Calculated properties

formula; symmetry; case; functional; remark; magnetic moment per atom [μB/atom]; measured
SrRuNiO6 (11-20) surface; P312; 10.0-Å-thick slab; LDA; doubtful; 0.0; -
MgLa2MnO6 (11-20) surface; R-3; 8.2-Å-thick slab; r2SCAN; -; 0.3; -
Ba2PrSbO6 (10-10) surface; R-3; 3.5-Å-thick slab; PBEsol; -; 0.2; -
FeCoZn; -; (110)-oriented slab, thickness ≈ 10 Å, Ir substituted for the outermost Co; PBEsol; -; 1.2; -
NpPd2Si2; I4/mmm; -; MS-B86bl; not the ground state; 0.7; -
MnNiF6; R-3; (11-20) surface, 9.9 Å film; HISS; -; 0.6; -
U2O2Te; I4/mmm; (101) surface, 3.7 Å film; PBEsol; -; 1.2; -
CeCuAl (10-10) surface; P-62m; 5.9-Å-thick slab; PBEsol+SOC; -; 0.3; -
V2NiPt3Si6; Fmm2; -; r2SCAN; -; 0.2; -
Co8Fe4SiGe3; Pm-3m; -; MS-PBEl; -; 1.4; -
CoV; Pm-3m; (110) surface, 10.1 Å film; r2SCAN; doubtful; 0.5; -
Hf5Co4Pd; P4/mmm; -; LDA; -; 0.1; -
L10 CoNi; P4/mmm; -; MS0; -; 1.2; Co0.5Ni0.5 (alloy, fcc, Fm-3m): saturation moment per atom 1.173 μB (298 K)
Cu3Nb2O8; P-1; -; PBEsol; not the ground state; 0.2; -
FeBiO4; I41md; -; r2SCAN; -; 0.5; -
MnCo5 (101) surface; P4/mmm; 4.7-Å-thick slab; PBEsol+SOC; -; 2.0; -
Fe3Pt (0001) surface; P63/mmc; 19.2-Å-thick slab; r2SCAN; -; 2.3; -
Pt6Ni2Al; -; (001)-oriented slab, thickness ≈ 8 Å, indices referred to the ordered cell; PBEsol+SOC; -; 0.0; -
CsVMo2O8 (10-10) surface; P-3m1; 4.9-Å-thick slab; r2SCAN; -; 0.2; -
IrNiO4; -; (010)-oriented slab, ~12 Å thick ({110} of the parent tetragonal lattice), outermost O replaced by N; PBEsol; doubtful; 0.2; -
FePdNi4 (100) surface; C2/m; 11.3-Å-thick slab; HSE06; -; 1.2; -
CoPt5; -; (110)-oriented slab, thickness ≈ 8 Å, indexed as {100} in the underlying cubic cell, Fe substituted for the outermost Co; r2SCAN; -; 0.6; -
Pt3Ag2; -; (0001)-oriented slab, thickness ≈ 12 Å, Ru substituted for the outermost Pt; LDA; -; 0.3; -
Ta4Co5IrAl6; Fmm2; -; PBEsol; -; 0.1; -
Sr2MnTeO6; I4/m; -; HSE06; not the ground state; 0.5; -
MnPdTe4; C2/m; (010) surface, 6.0 Å film; HLE17; -; 0.7; -
CoNiCuAl (110) surface; F-43m; 6.0-Å-thick slab; r2SCAN; -; 0.4; -
TaFe; Pm-3m; -; HSE06; -; 0.5; -
Co3Pt4Ni; I4/mmm; -; EV93; -; 1.0; -
NbMnRu2; C2/m; -; BEEF-vdW; -; 1.0; -
NbCrS5; P21/m; -; PBEsol; -; 0.4; -
FeCo4Ga5; P4/mmm; (101) surface, 11.1 Å film; N12; -; 0.2; -